DFT results

Compound & Symmetry & Case & Functional & Remark & Result & observed \\
\hline
ScTe & P63/mmc, no. 194 & at 3 GPa & r²SCAN & without LO-TO splitting & highest phonon wavenumber at q = 0 (without LO–TO splitting) 237 cm⁻¹ & - \\
Y2HfNiCu2Al3 & Amm2, no. 38 & - & LDA & doubtful: it relaxed to a cell whose proportions differ from the given one's by over 8% & D(E) averaged from about 0.2 eV below to about 0.2 eV above EF 0.624 states/eV per atom & - \\
NaLi3TiS4 & P-43m, no. 215 & - & PBEsol & - & elastic stiffness coefficient c44 4.79 GPa; Poisson's ratio (Voigt–Reuss–Hill average) 0.346; polycrystalline longitudinal sound velocity 4.439 km s⁻¹; S-wave velocity of the polycrystalline material 2.152 km s⁻¹; Debye temperature derived from elastic moduli 255.3 K & - \\
delta-NiIn & Pm-3m, no. 221 & - & r²SCAN & - & bulk modulus B0 137 GPa & - \\
CoTeI & Pmmn & at 3 GPa & r²SCAN & - & D(E) averaged from about 0.2 eV below to about 0.2 eV above EF 0.384 states/eV per atom & - \\
Ca3CdO4 & Pmmm & -1.5% biaxial strain in the (001) plane & PBEsol & without LO-TO splitting & highest phonon wavenumber at q = 0 (without LO–TO splitting) 458 cm⁻¹ & - \\
MgZrN2 & R-3m, no. 166 & at 10 GPa & vdW-DF-C09 & - & atomic volume 11 Å^3/atom & - \\
Cu2Si & R-3m, no. 166 & - & PBEsol & - & minimum optical phonon frequency ω_min at the Γ point (imaginary modes negative) 64.87 cm⁻¹; phonon-limited basal-plane resistivity at 300 K 10.00 micro-ohm cm; c-axis resistivity due to electron-phonon scattering at 300 K 13.41 micro-ohm cm; dimensionless electron–phonon coupling λel-ph 0.453; conduction-electron mean free path at 300 K 9.292 nm & - \\
Sc6Ga2O & Fm-3m, no. 225 & - & PET-OMAD-S (machine-learned potential) & without LO-TO splitting & highest phonon wavenumber at q = 0 (without LO–TO splitting) 460 cm⁻¹ & - \\
Ba2HFBr2 & P-4m2, no. 115 & - & r²SCAN & - & hole effective mass mh* harmonically averaged over directions 1.936 mₑ & - \\
SrMg2Bi2 & I4/mmm, no. 139 & +1% biaxial strain in the (001) plane & HSE06 & - & relative change in the (001) interplanar spacing -0.461 % & - \\
CsZnBiF6 & P312, no. 149 & -0.5% biaxial strain in the (10-10) plane & evGW0@PBEsol & - & calculated smallest direct gap 8.075 eV & - \\
1T-VTe2 & - & - & rVV10 & - & net spin moment 0.4 μB per atom & - \\
Fr2MoAuI6 & Fm-3m, no. 225 & - & PBEsol+SOC & - & maximum local spin moment 2.411 μ_B; highest atom-resolved orbital moment mL in absolute value 0.027 μ_B & - \\
VCoSi & F-43m & - & LDA & - & me* 0.32 mₑ & - \\
rutile TiO2 & - & - & PBEsol & without LO-TO splitting & highest phonon wavenumber at q = 0 (without LO–TO splitting) 795 cm⁻¹ & highest zone-centre phonon 826 cm⁻¹ (rutile, Raman-active B2g mode) \\